DFT results

1. ZnTe (zinc telluride) (Pnma, orthorhombic), pressurized to 1 GPa: WC computed band gap E_g 1.0 eV [experimental value: ZnTe (F-43m) at ambient pressure: band gap 2.26 eV (298 K)]